At the r²SCAN level, the neutral Ba vacancy in Ba2Cu4SnSb3 (P-4m2, tetragonal) (30-atom simulation cell) shows a DOS within ~0.4 eV of E_F of 0.389 states/eV per atom.

According to r²SCAN, NbWMo2C2 (P21, monoclinic) has a DOS within ~0.4 eV of E_F of 0.474 states/eV per atom.

At the HSE12s level, a Hf dopant on a Cu site in Ba2CuO3 (Immm, orthorhombic) (1/5 substitution) (remark: doubtful: the cell isn't fully relaxed) shows a DOS within ~0.4 eV of E_F of 0.000 states/eV per atom.

At the GGA-PBEsol level, a Ge dopant on a Sb site in Sc2AsSb (R-3m, rhombohedral) (1/7 substitution) shows a substitution energy E_sub of 0.72 eV.

According to r²SCAN, the (110) MgY3Pd2CuAl2 surface (Amm2, orthorhombic) (5.7 Å thick) has a DOS within ~0.2 eV of E_F of 0.633 states/eV per atom.

At the r²SCAN+rVV10 level, the (010) Fe2P2O7 surface (C2/m, monoclinic) (8.0 Å thick) shows a magnetic moment of 0.73 μB per atom.

At the EAM (force field) level, the (11-20) Co4NiCu surface (P3m1, trigonal) (6.1 Å thick) shows a surface energy of 2.13 J/m².

According to HSE, a S dopant on a Se site (2-fold site) in Ga5P3Se3 (Pm, monoclinic) (1/9 substitution) has a substitution energy E_sub of -0.15 eV.